Calculated properties

| Compound | Case | Functional | Remark | Result |
|---|---|---|---|---|
| GaAs (F-43m) with Si on 6.25% of the Ga sites (1.4×10²¹ cm⁻³) | periodic array of neutral dopants, at the undoped r2SCAN lattice, no spin-orbit coupling | TASK on r2SCAN geometries | not checked against measurements | doping-induced valence band edge shift (aligned at the host cores) -0.110 eV; valence-band-edge spectral weight after doping 98 %; silicon character of the valence band edge 0.7 %; CBM shift upon doping, with host-core alignment -0.167 eV; spectral weight retained by the conduction band edge 96 %; silicon character of the conduction band edge 4.5 % |
| HCl(ads) on Cl-precovered Ru(0001) with an Cl areal density of 7.9 × 10^14 cm⁻² | simulation cell of 1.02 nm² in the surface plane | rev-vdW-DF2 | this method missed its lab check on clean surfaces | surface binding energy of the adsorbate, E_b (negative if bound) -0.16 eV |